At the PBE level, BeSnSe2 (R-3m, No. 166) shows a formation energy from the elements of -0.28 eV/atom. According to PBEsol, a free-standing 2D crystal of Ga3P2N has an a of 6.299 Å, an average nearest-neighbor distance ⟨d_NN⟩ of 1.974 Å and a vertical height h between the lowest and highest atoms of 0.000 Å. At the PBE level, Ta3C2Si (P63/mmc) (-1% biaxial strain in the (0001) plane) shows a DOS within ~0.4 eV of E_F of 0.434 states/eV per atom. At the PBE level, CrCdF4 (I4/mcm, No. 140) shows a largest atomic spin magnetic moment of 3.650 μB. At the PBEsol level, rock-salt CsH (Fm-3m) shows a calculated minimum direct energy gap of 2.066 eV. In the lab, CsH (Fm-3m) shows a band gap of 4.4 eV (at zero pressure). According to PBE, NbMnB (P-62m) has a density of 7.885 g/cm3, an average nearest-neighbor distance ⟨d_NN⟩ of 2.284 Å, an a of 6.127 Å, a cell length c of 3.084 Å and an average of the 12 shortest interatomic distances from the Mn site of 2.514 Å. At the PBEsol level, CrNb3S6 (P6322) (+0.5% biaxial strain in the (10-10) plane) shows a spin polarization near the Fermi level of 51.75 %, a largest atomic spin magnetic moment of 2.484 μB and a ⟨σ_∥⟩ (tension positive) of 0.994 GPa. According to r2SCAN, NiFeO2 (C2/m, No. 12) (remark: doubtful) has a DOS within ~0.4 eV of E_F of 0.521 states/eV per atom. At the PBEsol level, ScYO3 (P6_3/mmc, No. 194) shows a calculated bandgap energy of 3.16 eV. Measurements on ScYO3 (amorphous) find a band gap of 6.0 eV (film). At the rev-vdW-DF2 level, PdCl2 (C2/m, No. 12) (lattice fixed to that of CuCl2) shows a lowest optical phonon frequency at Γ (imaginary shown as negative) of 74.98 1/cm. At the r2SCANh level, Sc3Si6N11 (P4bm) (on the lattice of Y3Si6N11) shows a calculated bandgap energy of 3.56 eV. According to optB86b-vdW, Si2CSn (Pmm2, No. 25) (remark: doubtful: it includes the strain energy of another functional's geometry) has a formation energy from the elements of 0.44 eV/atom.